DFT results

We ran HSE06 on r2SCAN geometries on a Ga atom (bonded to 4 O; to 5 O without the defect; 2.45 Å from the defect) at an O vacancy holding one H (charge +1; as H on metal; the missing O was bonded to 2 Ga and 1 Zn; nearest metals Zn at 2.2 Å, Ga at 2.2 Å, Ga at 2.4 Å, Zn at 2.8 Å and Ga at 3.2 Å) in amorphous InGaZnO4 (remark: such values missed their lab check; a learned potential made the glass) and found that its gallium-71 quadrupolar coupling C_Q is 9.3 MHz.